Calculations on a sheet of CdSeMoO6 with r2SCAN meta-GGA yield a unit-cell edge length a of 5.183 Å, a mean nearest-neighbour distance of 1.806 Å, a distance between the outermost atomic planes of 7.848 Å, a shortest Cd–neighbor distance in the first coordination shell of 2.215 Å and a longest Cd bond length in the first coordination shell of 2.215 Å.